Task: estimate the vdW-DF-cx result for orthorhombic Ni2ZrTi (Amm2).
Answer: cell volume per atom 14.9 A^3/atom

Q: What does vdW-DF3-opt1 give for orthorhombic ZnZr2N (Cmcm)?
A: The cell volume per atom is 15.3 A^3/atom.